transition-state theory on optB88-vdW//r2SCAN+rVV10 gives (ethylcyclopentadienyl)(pyrrolyl)ruthenium adsorbed on a full inhibitor layer of acetic acid (bound by AcOH + OH* → C2H3O2* + H2O; 3.4 per nm²), less one molecule per cell, on OH-terminated amorphous SiO<sub>2</sub> (4.1 OH nm⁻²) (1.45 nm² slab cell, gas phase at 10 Pa) (remark: not checked against measurements; one patch of a glass that a learned potential made; the slab has a lower form; with estimated vibrations) a log10 θ<sub>eq</sub> of the intact molecule at 250 °C, neglecting reactions of -2.3.

transition-state theory on optB88-vdW//r2SCAN+rVV10 predicts that tricarbonyl(2,3-dimethylbutadiene)ruthenium adsorbed on a full inhibitor layer of pyridine (bound by pyridine → pyridine*; 2.5 per nm²) on clean Ru(0001) (1.57 nm² slab cell, gas phase at 10 Pa) (remark: not checked against measurements; it binds more strongly between the inhibitors; with estimated vibrations) has a log10 θ<sub>eq</sub> of the intact molecule at 250 °C, neglecting reactions of -7.4.

transition-state theory on rev-vdW-DF2//r2SCAN+rVV10 gives tricarbonyl(2,3-dimethylbutadiene)ruthenium adsorbed on bare W(110) (1.13 nm² cell, gas at 10 Pa) (remark: this method missed its lab check on desorption) a log10 θ<sub>eq</sub> of the intact molecule at 250 °C, neglecting reactions of 0.0.

transition-state theory on rev-vdW-DF2//r2SCAN+rVV10 predicts that tricarbonyl(trimethylenemethane)ruthenium adsorbed on a full inhibitor layer of benzenethiol (bound by PhSH + NH2* → C6H5S* + NH3; 3.4 per nm²), less one molecule per cell, on amorphous Si<sub>3</sub>N<sub>4</sub> with 4.3×10¹⁴ cm⁻² NH<sub>2</sub> and 4.3×10¹⁴ cm⁻² NH (1.16 nm² slab cell, gas phase at 10 Pa) (remark: not checked against measurements; one patch of a glass that a learned potential made; the slab has a lower form; with estimated vibrations) has a log10 θ<sub>eq</sub> of the intact molecule at 250 °C, neglecting reactions of -10.1.

transition-state theory on optB88-vdW//r2SCAN+rVV10 predicts that tetrakis(dimethylamido)hafnium adsorbed on a full inhibitor layer of 1,2,4-triazole (bound by triazole → C2H2N3* + ½ H2; 5.4 per nm²) on clean Cu(111) (1.48 nm² slab cell, gas phase at 10 Pa) (remark: not checked against measurements; with estimated vibrations) has a log10 θ<sub>eq</sub> of the intact molecule at 250 °C, neglecting reactions of 0.0.

transition-state theory on rev-vdW-DF2//r2SCAN+rVV10 gives PCl3 adsorbed on OH-terminated amorphous Al<sub>2</sub>O<sub>3</sub> (7.2 OH nm⁻²) (1.11 nm² slab cell, gas phase at 10 Pa) (remark: not checked against measurements; includes a surface proton's move; one patch of a glass that a learned potential made; the slab has a lower form) a log10 θ<sub>eq</sub> of the intact molecule at 250 °C, neglecting reactions of -7.3.